First-principles data

| Crystal | Space group | System | Theory | Remark | Result |
|---|---|---|---|---|---|
| TaNi7 | Fm-3m | neutral nickel-on-tantalum antisite defect, 32-site supercell, μ_Ta at the Ta-rich limit | mBEEF | doubtful: it includes the strain energy of another functional's geometry | formation energy 1.22 eV |
| Au3In3Sn | R-3 | - | PET-OMat-S (machine-learned potential) | - | formation energy -0.17 eV per atom |
| Mn2Ge | I4/mmm | (001) surface, t_film = 18.4 Å | DFT (LDA) | - | magnetic moment 0.98 μB per atom |
| ScNbB3 | Cmcm | - | DFT-PBEsol | - | volume 10.3 Å³ per atom |
| Ti2Ag | I4/mmm | arsenic-for-titanium substitution, 1 in every 18 substituted | DFT (r2SCAN) | - | substitution energy -1.05 eV |
| Y2GaSnGe | P21/m | neutral yttrium-site vacancy, 30-atom supercell | DFT (r2SCAN) | - | density of states within about 0.4 eV of the Fermi level 0.520 states/eV per atom |
| Na2UO4 | Pbam | (100) surface, t_film = 5.7 Å | hybrid DFT (HSE06) | - | mean distance to the nearest neighbour 2.089 Å; distance between the film's outermost nuclei 4.829 Å; shortest distance between two atoms 1.861 Å |
| Hf4RhPd3 | Pm | cobalt-for-palladium substitution (site 2 of 3), 1 in every 12 substituted | DFT-PBEsol | - | density of states within about 0.4 eV of the Fermi level 0.751 states/eV per atom |
| La4GaSb | C2/c | - | MACE-MPA-0 (machine-learned potential) | - | lowest optical phonon at the zone centre (negative if imaginary) 38.36 cm⁻¹ |
| MgSc6HfN8 | C2/m | neutral N vacancy (next to 1 Mg and 5 Sc), 48-atom cell | hybrid DFT (HSE06) | - | theoretical widest gap near the Fermi level 0.922 eV; theoretical gap between filled and empty levels 0.000 eV |
| LaZrNbN3 | P21/m | (010) surface, t_film = 9.9 Å | DFT-PBEsol | - | surface energy 2.08 J/m² |
| BaRh2Sb | R-3m | - | v2-sregTM | - | density of states within about 0.2 eV of the Fermi level 0.417 states/eV per atom; mean Fermi velocity 4.151 10⁵ m/s |
| RuPt12Pd3 | P4/mmm | neutral platinum-site vacancy (site 4 of 5), 32-atom supercell, referenced to the pure elements | MACE-MPA-0 (machine-learned potential) | - | formation energy 1.14 eV |
| FePt3Ga | C2/c | (010) surface, 7.2 Å film | HSEsol | - | theoretical band gap 0.00 eV |
| K4Ag2SbBi | Amm2 | neutral antimony-site vacancy, 32-atom supercell | optB88-vdW | doubtful | net spin moment of the cell 0.236 μB; largest spin moment on one atom 0.007 μB |
| fluorite PaO2 | - | (311) surface, t_film = 8.1 Å | DFT (r2SCAN) | - | density of states within about 0.2 eV of the Fermi level 1.217 states/eV per atom |